DFT results

bare W(110), reaction Si(OH)(OtBu)3 → Si(OtBu)3* + OH* (Si(OH)(OtBu)3 = tris(tert-butoxy)(hydroxy)silane) at a full inhibitor layer of aniline (bound by aniline → C6H6N* + ½ H2; 2.7 per nm²), 1.48 nm² cell, gas at 10 Pa by transition-state theory on rev-vdW-DF2//r2SCAN+rVV10 (remark: not checked against measurements; from a constrained structure, not a true saddle; the product can fall back, so it assumes a further step that takes 1 s; with estimated vibrations) → log10 of the net turnover frequency in s⁻¹ at 150 °C, neglecting competing reactions -13.5, log10 of the net turnover frequency in s⁻¹ at 250 °C, neglecting competing reactions -12.4, log10 of the net turnover frequency in s⁻¹ at 350 °C, neglecting competing reactions -13.0
F-terminated amorphous HfO2 (6.7 F nm⁻²), reaction HfCp(NMe2)3 → Hf(C5H5)(NMe2)2* + NMe2* (HfCp(NMe2)3 = (cyclopentadienyl)tris(dimethylamido)hafnium), supercell area 1.19 nm², p_gas = 10 Pa by transition-state theory on r2SCAN+rVV10 (remark: this method missed its lab check on sticking probabilities; a higher saddle may lie on the way; no saddle was found; one patch of a glass that a learned potential made; the product can fall back, so it assumes a further step that takes 1 s; the slab has a lower form) → log10 of the net turnover frequency in s⁻¹ at 150 °C, neglecting competing reactions 4.1, log10 of the net turnover frequency in s⁻¹ at 250 °C, neglecting competing reactions 4.1, log10 of the net turnover frequency in s⁻¹ at 350 °C, neglecting competing reactions 2.2, log10 of the net turnover frequency in s⁻¹ at 450 °C, neglecting competing reactions -0.4
bare Ru(0001), reaction Ru(tmm)(CO)3 → C7H5O3Ru* + H* (by C-H scission; Ru(tmm)(CO)3 = tricarbonyl(trimethylenemethane)ruthenium) at a full inhibitor layer of octylphosphonic acid (bound by OctPO3H2 → PC8H18O3* + ½ H2; 5.7 per nm²), 1.57 nm² cell, gas at 10 Pa by transition-state theory on optB88-vdW//r2SCAN+rVV10 (remark: not checked against measurements; an inhibitor lifts off the surface, over an unknown barrier; from a constrained structure, not a true saddle; includes a rearrangement of the surface; the inhibitors move aside, over an unknown barrier; with estimated vibrations) → common logarithm of the forward reaction rate coefficient (per second, from the adsorbed state) at 250 °C -72.7
AlN(0001), with NH2 on three in four of the top Al atoms and NH3 on the rest, carrying the product of Mo(cht)(CO)3 → Mo(cht)(CO)2* + CO, H2 adsorbed, in-plane cell area 1.00 nm² by transition-state theory on r2SCAN+rVV10 (remark: not checked against measurements; the polar slab has an unscreened field) → log10 of the desorption prefactor of the molecularly adsorbed species in s⁻¹ at 250 °C 12.4, log10(k_des/s⁻¹) for molecular desorption at 150 °C 12.4, log10(k_des/s⁻¹) for molecular desorption at 250 °C 12.4, log10(k_des/s⁻¹) for molecular desorption at 350 °C 12.4, log10(k_des/s⁻¹) for molecular desorption at 450 °C 12.4